gaseous NbF4, name: niobium tetrafluoride by ωB97M-V//ωB97X-D3(BJ) -> Nb 4d share of the extra electron's orbital in the relaxed anion 67 %, Nb 5s share of the extra electron's orbital in the relaxed anion 28 %, root-mean-square radius of the extra electron's orbital in the relaxed anion 1.6 Å
Al_Si substitutional defect at the (114) symmetric [1-10]-tilt grain boundary in C11b WSi2, 1 solute atom per 0.82 nm² by r2SCAN meta-GGA (remark: not checked against measurements) -> segregation energy from a substitutional site in bulk WSi2 (negative if bound) (most stable site) -0.02 eV